- α-quartz SiO2, sodium hopping between interstitial positions, q = +1: RPA+ on HSE06's orbitals (remark: this method missed its lab check) barrier height for migration in the [0 0 1] direction 0.12 eV
- corundum Al2O3 [#167], diffusion of oxygen-site carbon via oxygen vacancies, q = 0: r2SCAN migration energy (E_m) for three-dimensional transport 2.93 eV, energy at the top of the highest solute-atom jump 2.93 eV